Calculations on a neutral missing O atom (2-fold site) in monoclinic KO3Cl (40-site supercell, all Δμ = 0 relative to the elemental phases) with PBEsol yield a formation energy of 1.20 eV.